Simulation summary

PBEsol run on WMn in Pm-3m (remark: doubtful: it includes the strain energy of another functional's geometry) finished: total-energy difference E − E_Cmmm = -15.49 meV atom⁻¹
MEAM (force field) run on L1₁-ordered PtCu finished: total-energy difference E − E_Cmmm = -126.0 meV atom⁻¹
WC run on VW in Pm-3m (remark: doubtful: it includes the strain energy of another functional's geometry) finished: total-energy difference E − E_Cmmm = -18.24 meV atom⁻¹
MACE-MPA-0 (machine-learned potential) run on AgZr2 in I4/mmm finished: total-energy difference E − E_Cmmm = -130.4 meV atom⁻¹
EAM (force field) run on CoAg in R-3m finished: total-energy difference E − E_Cmmm = -58.77 meV atom⁻¹
r2SCAN run on TiMo in R-3m (remark: doubtful: it includes the strain energy of another functional's geometry) finished: total-energy difference E − E_Cmmm = 282.2 meV atom⁻¹
MACE-MPA-0 (machine-learned potential) run on IrPt in R-3m finished: total-energy difference E − E_Cmmm = -137.4 meV atom⁻¹